| Compound | System | Theory | Remark | Result |
|---|---|---|---|---|
| H interstitial in amorphous In-Ga-Zn-O (In:Ga:Zn = 5:1:3) | independent structural model 2 with 168 atoms | r²SCAN + transition-state theory | a learned potential made the glass; the activation energy is too high, to judge by measurements | activation energy of the defect's diffusivity (charge +1, 100 to 400 °C) 1.63 eV; log10 of the diffusivity's Arrhenius prefactor in cm²/s (charge +1, 100 to 400 °C) -0.3 |
| CH$_3$NH* → CH$_3$* + NH* step on Si-terminated RhSi(011), MnP prototype, with b < a < c | - | rev-vdW-DF2 | this method missed its lab check | activation barrier from the adsorbed reactant 2.72 eV |
| elementary step *Al(CH$_3$CH(CH$_2$)CH$_3$)2Cl → *Al(CH$_3$CH(CH$_2$)CH$_3$)2 + *Cl over the Al-terminated Al$_3$Ta (110) facet | - | r²SCAN+rVV10//rev-vdW-DF2 | the same calculation in rev-vdW-DF2 missed its lab check; the top lies below the separated reactants or products | energy of the transition state relative to the gas-phase reactant -1.46 eV |
| amorphous In-Ga-Zn oxide (In:Ga:Zn = 3:1:2) | O atom (bonded to 3 In; 3.43 Å from the defect) at an O vacancy (charge +2; the missing O was bonded to 3 In and 1 Zn; nearest metals In at 2.4 Å, In at 2.5 Å, In at 2.6 Å, Zn at 2.8 Å and In at 3.5 Å) | r²SCAN | not checked against measurements; a learned potential made the glass; without the cell's charged background, about 0.2 eV higher per unit of positive charge; with the core hole its sign may differ | initial-state O 1s binding-energy shift (relative to its element's mean in the defect-free film) -0.53 eV; initial-state O 1s binding-energy shift (relative to the same atom without the defect) 0.13 eV |
| gas-phase dissociative electron attachment e⁻ + Zr(NHMe)(OMe)3 → Zr(NHMe)(OMe)2 + OCH3⁻ | - | B2GP-PLYP-D3(BJ)//ωB97X-D3(BJ) | not checked against measurements | thermochemical threshold energy at 0 K 3.41 eV |
| an O vacancy near the interface of amorphous ZrO2 on amorphous SiO2 | 1.5 Å into the amorphous SiO2 from interface 1, total charge +1, reaction: H in the O vacancy → the vacancy + H on a nearby anion | HSE06 + transition-state theory with a kT/h prefactor | one path at one site in one model; may include a change elsewhere in the stack; not checked against measurements | log10 of the zero-point-corrected forward rate per second (at 125 °C) -18.0; log10 of the zero-point-corrected forward rate per second (at 400 °C) -5.2; log10 of the zero-point-corrected reverse rate per second (at 125 °C) 8.9; log10 of the zero-point-corrected reverse rate per second (at 400 °C) 10.8 |
| SnF$_4$(001) facet | reaction Sn* + 4 F* + 3 Hacac(g) → Sn vacancy + SnF(acac)3(g) + 3 HF(g) at a top Sn atom (originally bonded to 6 F), lateral cell area of 1.65 nm² | r²SCAN+rVV10 | this method missed its lab check on which materials etch | overall reaction energy per atom removed 4.20 eV |
| clean Si(001)-(2×1) surface | band of the rock of SiH2 bonded to Si (mixed with the wag of SiH2 bonded to Si; one mode per cell) at the reacting site after the step Si2H6(g) → Si2H5* + H* (at the two atoms of one dimer (bare Si and bare Ge)), lateral cell size 2.4 nm² | r²SCAN+rVV10 | the product may have lower forms | harmonic wavenumber 517 cm-1 |
| formation of SiH$_3$(OH) and SiF$_2$(OH)(OSiH$_3$) from SiF$_2$(OSiH$_3$)$_2$ and H$_2$O in aqueous solution | non-ionized species at 1 mol·L⁻¹ in pure water, solvent not modeled explicitly | DLPNO-CCSD(T)/CBS//B3LYP-D4 plus ωB97M-V/SMD solvation | checked against only a few measurements | Gibbs energy of reaction at 25 °C 9.1 kJ/mol |
| TiN(111), with a full layer of NH in the places of the next N | band of the bend of NH bonded to three Ti (the highest in wavenumber of 3 such; 3 modes per cell), lateral cell size 0.9 nm² | rev-vdW-DF2 | not checked against measurements; an idealized termination | infrared intensity (per cell, field normal to the surface) 0.0 km/mol |
| the aqueous cleavage of the Si-Si bond of Si(OH)3-SiH3 (a cluster model of silicon) by HF2⁻ | 2 further explicit waters, etchant at 1 mol/L, associative path | DLPNO-CCSD(T)/CBS//B3LYP-D4 plus ωB97M-V/SMD solvation | this method missed its lab check | Gibbs energy of the reactant complex relative to the separated reactants (25 °C) 7.2 kJ/mol; Gibbs energy of the first transition state relative to the separated reactants (Si-F forms, 25 °C) 50.6 kJ/mol; Gibbs energy of the intermediate relative to the separated reactants (adduct, 25 °C) 28.6 kJ/mol; Gibbs energy of the second transition state relative to the separated reactants (Si-Si breaks and H transfer, 25 °C) 52.1 kJ/mol; Gibbs energy of the product complex relative to the separated reactants (25 °C) -111.1 kJ/mol |
| gas-phase reaction Al(CH3)3 + SiH(OSiH3)3 → Al(Si(OSiH3)3)(CH3)2 + CH4 | second reactant: a molecular model of a hydride; surface modeled: silica | ωB97X-D3(BJ) | - | H-C distance (new bond in the second product) 1.10 Å; H-C Mayer bond order (new bond in the second product) 1.00 |
| gaseous Sn(iPr) | name: isopropyltin | ωB97M-V//ωB97X-D3(BJ) | - | Sn 5p share of the extra electron's orbital in the relaxed anion 98 %; root-mean-square radius of the extra electron's orbital in the relaxed anion 2.2 Å |
| amorphous SiO$_2$ film surface with an areal OH density of 4.1/nm² | (cyclopentadienyl)tris(dimethylamido)hafnium adsorbed on a full inhibitor layer of (dimethylamino)trimethylsilane (bound by SiMe3(NMe2) + H* → SiC3H9* + C2H7N; 2.8 per nm²), less one molecule per cell,, 10 Pa gas pressure, 1.45 nm² cell | transition-state theory on r²SCAN+rVV10 | not checked against measurements; one patch of a glass that a learned potential made; the slab has a lower form; with estimated vibrations | log10 of the equilibrium fractional coverage by the intact molecule, ignoring reactions (250 °C) -8.7 |
| interstitial O in amorphous In-Ga-Zn oxide (In:Ga:Zn = 10:1:1) | at a site where it rests at charge 0 as a peroxide ion, with O bonded to In at 2.29 Å, In at 2.37 Å, and O bonded to Zn at 2.07 Å, In at 2.18 Å, In at 2.30 Å | HSE | a learned potential made the glass; not checked against measurements, and a related check on crystals missed; one site in one model | transition level above valence band (0/-2) 1.43 eV |
| gaseous Pt(CO)3(CNMe) | CNMe: methyl isocyanide | PBE0-D3(BJ) | - | dipole moment 6.01 D; HOMO energy -6.88 eV; computed HOMO-LUMO gap 6.33 eV; zero-point energy 185.6 kJ/mol; standard entropy at 298 K 475 J/(mol K); harmonic wavenumber of the strongest infrared band 2111 cm-1 |